Calculated properties

Q: What does DFT (PBEsol) give for Al substituting for Pd in PdF2 (space group Pa-3) (1 in 8)?
A: The density of states within about 0.4 eV of the Fermi energy is 0.780 states/eV per atom.